Calculated properties

hybrid DFT (HSE06) predicts that CsCO (space group I4/mmm) has a calculated electronic band gap of 3.66 eV.
DFT (r2SCAN) gives V7Cr (space group I4/mmm) a mean imaginary dielectric constant ε₂ due to interband transitions at wavelengths of 800 to 2500 nm of 22.